Calculated properties

DFT-HSE06 run on MgZn7Se8 in F-43m, no. 216, Sr replacing Mg, an ordered alloy finished: closest strontium–selenium distance, charge state 0 = 2.83 angstrom, off-centre displacement of the Sr atom at charge 0 = 0.04 angstrom